Calculated properties

At the DFT (r2SCAN) level, ZrTa2C3 (P-3m1) shows a unit-cell edge length a of 3.210 Å, a c-axis lattice parameter of 7.877 Å, a ρ_calc of 11.56 g/cm3 and an average nearest-neighbor distance of 2.254 Å.

According to DFT (r2SCAN), PtAg (P4/mmm) (at the lattice parameters of PtZn) has an elastic stiffness constant C44 of 173.5 GPa, a Drude ħω_p (rms average over x, y and z) of 7.447 eV, an intraband plasma frequency ω_p (E ∥ ab) of 7.514 eV, a ħω_p,c of 7.309 eV, an orientationally averaged ρλ figure of merit of 7.897 10⁻¹⁶ Ω m² and a basal-plane ρλ of 7.244 10⁻¹⁶ Ω m².

According to PBEsol on HSE06 bands with spin–orbit coupling, MgZnSSe (P3m1) (-1.5% biaxial strain in the (0001) plane) has a mean mobility of electrons over crystal directions at room temperature of 328.9 cm²/(V s), a mean μ_e in the strained plane at room temperature of 330.4 cm²/(V s), a μ_e at room temperature (⊥ strained plane) of 325.7 cm²/(V s), a hole mobility at room temperature averaged over x, y and z of 25.78 cm²/(V s), an average hole drift mobility in the plane of strain at room temperature of 36.23 cm²/(V s) and a 300 K hole mobility in the direction normal to the strained plane of 4.879 cm²/(V s).

At the LDA (VWN) level, ScAuGe (P63mc) (remark: doubtful) shows an electronic DOS in a window of about ±0.2 eV centered on the Fermi energy of 0.186 states/eV per atom.

According to PET-MAD-S 1.6+D3(BJ) (machine-learned potential), AlBNP (P3m1) ([1-100] axis strained uniaxially by -0.5%) (remark: without LO-TO splitting) has an ω_max(Γ) of 811 cm^-1.

According to DFT (PBEsol), Pb2TeS (P4/mmm) has a Debye temperature from elastic constants of 201.8 K.

According to DFT-LDA, HfZrNb2N4 (P-6m2) (at the lattice parameters of HfTaNb2N4) has an electronic DOS in a window of about ±0.2 eV centered on the Fermi energy of 0.331 states/eV per atom.

At the DFT (PBEsol) level, β-brass (CuZn) ((111) biaxial strain, ε_∥ = +2%, ε_⊥ = 0) (remark: without LO-TO splitting) shows an ω_max(Γ) of 205 cm^-1.